DFT results

HISS gives Al-site Bi in corundum (aluminium oxide) (μ_tot(q = -1) = 1 μB, μ_tot(q = -2) = 0 μB) (remark: such values missed their lab check) a relaxation energy in charge state -1, from the equilibrium geometry of charge state -2 of 1.66 eV, a Huang–Rhys factor S for relaxation in charge state -1 from the geometry of charge state -2 of 38, a ħΩ (charge -1, -1/-2 configuration coordinate) of 37 meV, a relaxation energy in charge state -2, from the equilibrium geometry of charge state -1 of 1.56 eV, a Huang–Rhys factor S for relaxation in charge state -2 from the geometry of charge state -1 of 34 and a ħΩ (charge -2, -1/-2 configuration coordinate) of 38 meV. r2SCAN on r2SCAN+rVV10 geometries predicts that a surface O atom (bonded to Si, and to Sb of the adsorbate; 0.4 Å below the adsorbate-free surface's top heavy atom) beside the adsorbed product of the step O-SbCl2* + H2O → O-SbCl(OH)* + HCl (earlier: SbCl3 binds at O-H and loses Cl as HCl) on α-cristobalite SiO2(101) surface with 4.9 single silanol groups per nm² (adsorbate coverage of 0.61 per nm²) (remark: the product may have lower forms; less sure, as electrons probably drifted into a level that the hole pulls down) has a final-state partial charge on O from Bader analysis, including the charge of the core hole of -0.85 e. rev-vdW-DF2 on r2SCAN+rVV10 geometries gives one N2 molecule in amorphous-phase CaMgSi2O6 (remark: not checked against measurements; a learned potential made the glass) a solution energy at the most stable site (relative to the free gas, negative if bound, median of 5 cells) of 0.68 eV. LAK on r2SCAN geometries gives a Ga atom (bonded to 5 O; 2.70 Å from the defect) at an O vacancy holding two H (charge +2; as one H on metal and a hydroxyl; the missing O was bonded to 3 Ga; nearest metals Ga at 1.5 Å, Zn at 2.9 Å, Ga at 3.0 Å, Ga at 3.0 Å and Ga at 3.0 Å) in amorphous oxide with a metal composition of In:Ga:Zn = 1:4:1 (remark: such values missed their lab check; a learned potential made the glass; includes a lasting rearrangement of the glass) a quadrupole interaction constant C_Q of the ⁷¹Ga nucleus of -9.2 MHz. r2SCAN with semicore states predicts that a Ga atom (bonded to 4 O at 1.81 to 1.85 Å) in amorphous oxide of In and Ga in the atomic ratio 2:1 (pristine structure from quench run 6) (remark: such values missed their lab check; a learned potential made the glass; the sign means little, as η is near 1) has a quadrupole interaction constant C_Q of the ⁷¹Ga nucleus of 13.1 MHz. PBE0-D3(BJ) on r2SCAN+rVV10 geometries gives the reaction Al-O + H2 → Al-H + H-O of one molecule with one Al-O bond in amorphous Al2SiO5 (mean over 3 typical bonds) (remark: barely checked against measurements; a learned potential made the glass; probably about 0.2 eV too low, to judge by coupled cluster on molecules; the search is unsure in glasses with a metal; many such bonds gave no path; at some sites the attacked bond doesn't fully break; at some sites a higher saddle may lie on the way) an E_TS (vs. free gas + empty glass) of 2.51 eV. PBEsol ΔSCF on HSE06 geometries gives an O atom (bonded to 2 Al at 1.82 to 1.88 Å and 1 Ge at 1.86 Å; 2.0 Å from the defect's centre; 1.7 Å into the amorphous Al2O3 from the interface) at a Ge dangling bond (backed by three Ge) with added F (charge 0; 0.1 Å into the amorphous Al2O3 from the interface) in a stack of Al2O3 layer on the (001) surface of germanium (remark: atoms' shifts narrowly missed their lab check; one small model of the interface; includes a wider rearrangement of the stack) an O 1s core-level shift relative to the same atom in the defect-free structure of 1.72 eV, an O 1s ΔBE, initial-state part (with defect minus without, same atom) of 2.29 eV and a final-state (screening) contribution to the O 1s binding energy shift relative to the same atom in the defect-free structure of -0.57 eV. r2SCAN gives the Si–C complex (Si_{Hf}–C_{O}) in hafnium zirconate (HfZrO4) (space group Pc) (polar orthorhombic phase, Hf and Zr in alternate (001) planes, charge +2, at a 4-fold site of O, C1 symmetry, atom: the defect's Si, with 4 O and 1 C as neighbours) a maximum eigenvalue of the atom's 3×3 on-site Hessian block (all other atoms frozen) of 37.8 eV/Å², a second-largest eigenvalue of the single-atom Hessian (all other atoms frozen) of 32.0 eV/Å² and an on-site force constant along the softest direction (all other atoms fixed) of 13.7 eV/Å². dielectric-dependent range-separated hybrid r2SCAN gives Si at the Ge site of monolayer GeS in its puckered, phosphorene-type phase (free-standing) (remark: the defect holds the carrier little better than the perfect sheet does; one charge is never the lowest in HSE06 (negative U); an unsure charge correction; a charge is only barely stable; such values missed their lab check) a transition level ε(1-/2-) measured from the VBM of 3.09 eV, a transition level ε(1-/2-) measured down from the CBM of 0.37 eV and a vacuum-aligned ε(-1/-2) of -3.06 eV. harmonic transition-state theory on rev-vdW-DF2 gives the surface reaction SiH3SiHSiH3* → SiH3SiH* + SiH3* on the Si termination of TiSi(210) indexed with b < c < a (remark: this method missed its lab check on barriers) a base-10 logarithm of the per-site reverse rate constant in s⁻¹ at 300 °C and unit coverages of 10.5. HSE06 gives V_Ga–3H near the a-SiO2/a-InGaZnO4 interface (2.6 angstroms inside the InGaZnO4 (amorphous) from interface 1) (remark: one site in one model; the defect moves or rebonds away from this site; includes a wider rearrangement of the stack; an unsure charge correction; the passivant doesn't stay bonded at the defect; not checked against measurements) a binding energy against dissociation into 3 free H atoms (positive = bound), at E_F = E_V of amorphous InGaZnO4 of 15.63 eV. r2SCAN predicts that the Al-Ti pair (Al on Mo's site and Ti on Mo's site) in Mo (space group Im-3m) (108-site supercell) (remark: this method missed its lab check on indium's pairs in Cu and Ag) has a maximum binding energy among the configurations examined (attraction positive) of -0.019 eV.